Computed values

## bare (001) face of TiSi2 in the C54 structure versus a-HfO2 with an areal OH density of 6.7 nm⁻², initial uptake of tetrakis(dimethylamido)hafnium after the inhibitor (dimethylamino)trimethylsilane (100 Pa; a layer with a one-molecule gap in each cell wherever it stays), gas-phase precursor at a pressure of 10 Pa
transition-state theory on r2SCAN+rVV10 (no better than guessing on published processes) results
remark: this method missed its lab check on sticking probabilities; first steps on ideal surfaces, not a film's selectivity; one patch of a glass that a learned potential made; the slab has a lower form; this approach missed its lab check on selectivity; uptake on HfO2 is rough; uptake on TiSi2(001) is rough
log10(rate on TiSi2(001) / rate on HfO2) at 150 °C: 0.0
log10(rate on TiSi2(001) / rate on HfO2) at 250 °C: 0.0